Simulation summary

Ca<sub>2</sub>Al<sub>2</sub>Se<sub>5</sub> (space group P-3m1, trigonal) (+1.5% biaxial strain in the (0001) plane, other dimensions held) was studied in r2SCAN+D3(BJ), where its lowest optical phonon frequency at Γ (imaginary shown as negative) equals 37.58 cm⁻¹.

Within PET-OMat-S (machine-learned potential), Cu<sub>2</sub>HgBrCl<sub>2</sub>I (space group P1, triclinic) (+1.6% biaxial strain in the (001) plane, other dimensions held) is found to have a lowest optical phonon frequency at Γ (imaginary shown as negative) of 31.03 cm⁻¹.

Mo3AlGa2Sb3 (space group Fmm2) (-1.6% biaxial strain in the (100) plane) was studied in r2SCAN meta-GGA, where its lowest optical phonon frequency at Γ (imaginary shown as negative) equals 108.7 cm⁻¹.

Y<sub>8</sub>Si<sub>5</sub>C (space group I-4, tetragonal) (+2.4% biaxial strain in the (001) plane) was studied in r2SCAN meta-GGA, where its lowest optical phonon frequency at Γ (imaginary shown as negative) equals 47.43 cm⁻¹.

Ge2S3Se (space group Pm) was studied in rVV10, where its lowest optical phonon frequency at Γ (imaginary shown as negative) equals 83.25 cm⁻¹.

Al<sub>4</sub>PAs<sub>2</sub>Sb (space group R3m, rhombohedral) was studied in r2SCAN meta-GGA, where its lowest optical phonon frequency at Γ (imaginary shown as negative) equals 52.87 cm⁻¹, its average lattice thermal conductivity at 300 K equals 36.09 W m⁻¹ K⁻¹, its in-plane (⊥ c) lattice thermal conductivity at 300 K equals 43.48 W m⁻¹ K⁻¹ and its Tr(κ<sub>L</sub>)/3 at 300 K with zero isotopic mass variance equals 36.45 W m⁻¹ K⁻¹.

K<sub>3</sub>InBr<sub>4</sub> (space group I4/mmm, tetragonal) (+3.6% biaxial strain in the (001) plane) was studied in DFT (PBEsol), where its lowest optical phonon frequency at Γ (imaginary shown as negative) equals -28.26 cm⁻¹, its average ε<sub>∞</sub> equals 3.331 and its long-wavelength index of refraction (isotropic average) equals 1.825.

Within DFT (PBEsol), Nb2Ta4Mo3 (space group P-3m1) is found to have a lowest optical phonon frequency at Γ (imaginary shown as negative) of 97.25 cm⁻¹, an ab-plane electron-phonon resistivity at 300 K of 10.27 μΩ cm, a phonon-limited electrical resistivity ρ<sub>c</sub> at 300 K of 11.86 μΩ cm, an electron-phonon mass enhancement parameter λ of 0.524 and a 300 K electron mean free path of 6.610 nm.

Within PET-MAD-S 1.6 (machine-learned potential), Y3Au2Si (space group P4/mmm) is found to have a lowest optical phonon frequency at Γ (imaginary shown as negative) of 43.63 cm⁻¹.

BeGaAlTe4 (space group I-4) (-0.8% biaxial strain in the (001) plane) was studied in DFT (PBEsol), where its lowest optical phonon frequency at Γ (imaginary shown as negative) equals 65.45 cm⁻¹.

Within MACE-MPA-0 (machine-learned potential), Ta<sub>2</sub>NbWC<sub>2</sub> (space group P3m1, trigonal) is found to have a lowest optical phonon frequency at Γ (imaginary shown as negative) of 50.45 cm⁻¹.

Within DFT (PBEsol), Cu<sub>2</sub>CdGeSeTe<sub>3</sub> (space group Cm, monoclinic) is found to have a lowest optical phonon frequency at Γ (imaginary shown as negative) of 41.67 cm⁻¹.